[AsO(OH)3] in water, tetrahedral, singlet by ωB97M-V/SMD//B3LYP-D4 with no outer waters -> E_HOMO -11.363 eV, lowest unoccupied molecular orbital (LUMO) energy (state may be diffuse) 0.461 eV, continuum solvation energy -147.3 kJ/mol, molecular electric dipole moment 10.90 D